Sr2Al2Si2P5N [P1] / GGA-PBEsol / formation energy -0.7 eV per atom
AuSc2Mg [Fm-3m] / r2SCAN-L / formation energy -0.4 eV per atom
CdNi4Sc [F-43m] / GGA-PBEsol / formation energy -0.4 eV per atom
Ni5BiTe2 [I4/mmm] / r²SCAN (remark: doubtful: it includes the strain energy of another functional's geometry) / formation energy 0.0 eV per atom
MgSn2P2 [Cmc21] / MACE-MPA-0 (machine-learned potential) / formation energy -0.2 eV per atom
Na2TiO3 [C2/c] / r²SCAN / formation energy -2.7 eV per atom; vs measured: Na2TiO3 (phase not stated): formation enthalpy = -1591.2 kJ/mol (298 K)
Bi3Rh4Mn4Sb [P-43m] / r2SCAN+rVV10 / formation energy -0.3 eV per atom
SrBaCs2F6 [Fm-3m] / PET-MAD-S 1.6 (machine-learned potential) / formation energy -3.7 eV per atom
cinnabar (HgS) [P3221] / HSE06+D3(BJ) (remark: doubtful: it includes the strain energy of another functional's geometry) / formation energy -0.3 eV per atom; vs measured: formation enthalpy = -58.2 kJ/mol (298 K, red form)
LaN2 [I4/mmm] / r²SCAN / formation energy -1.0 eV per atom
GaAuCa2 [Fm-3m] / SCAN / formation energy -0.7 eV per atom
Sr3PbS4 [Pmmm] / PET-MAD-S 1.6 (machine-learned potential) / formation energy -2.1 eV per atom